amorphous HfO2 with 6.7 OH/nm², reaction Hf(NMe2)4 → HfC8H24N4(H)* (in which the surface's O-H bond parts, with what it took from the surface in brackets; Hf(NMe2)4 = tetrakis(dimethylamido)hafnium) at a full inhibitor layer of hexafluoroacetylacetone (enol) (bound by Hhfac + OH* → C5HO2F6* + H2O; 2.5 per nm²), 1.19 nm² slab cell, gas phase at 10 Pa | transition-state theory on optB88-vdW//r²SCAN+rVV10 (remark: not checked against measurements; an unconfirmed saddle; one patch of a glass that a learned potential made; other bonds change too; with estimated vibrations) | log10 of the reverse rate constant in s⁻¹ (250 °C): 10.2